When SnGe5 (space group #11) (under biaxial strain of +1% in the (001) plane) is calculated with v2-sregTM, the density of states within about 0.4 eV of the Fermi energy is 0.059 states/eV per atom.
We ran DFT-PBEsol on Ba3Sr2CaPd3Ag3 (space group #5) and found that its density of states within about 0.4 eV of the Fermi energy is 0.510 states/eV per atom.
When Ta2Ni5Pd5 (space group #47) is calculated with WC, the density of states within about 0.4 eV of the Fermi energy is 0.786 states/eV per atom.
We ran BLYP on Cu6SnO8 (space group #225) and found that its density of states within about 0.4 eV of the Fermi energy is 0.447 states/eV per atom.